DFT results

wurtzite GaN in P63mc, interstitial Rh, charge 0, spin 1/2, about C1 symmetry, nucleus: Ga with 4 N at 1.85 to 1.95 Å, 3.52 Å from the atom with the most spin; HSE06 (remark: the isotropic part lacks core polarization); ⁶⁹Ga A-tensor eigenvalue of least magnitude 45.8 MHz; gallium-69 hyperfine parameter along the principal axis of second-strongest coupling 47.0 MHz; largest-magnitude principal value of the ⁶⁹Ga hyperfine tensor 65.3 MHz
beta-Ga2O3 in No. 12, F replacing O adjacent to Li replacing Ga (FO–LiGa), charge +1, spin 1, on the Ga site with 4 O at a mean 1.84 Å and the O site with 3 Ga at a mean 1.91 Å, about Cs symmetry, nucleus: Ga with 4 O at 1.82 to 1.89 Å, 1.89 Å from the atom with the most spin, mean of 2 alike; HSE06 (remark: the isotropic part lacks core polarization); ⁶⁹Ga A-tensor eigenvalue of least magnitude -38.1 MHz; gallium-69 hyperfine parameter along the principal axis of second-strongest coupling -39.6 MHz; largest-magnitude principal value of the ⁶⁹Ga hyperfine tensor -40.4 MHz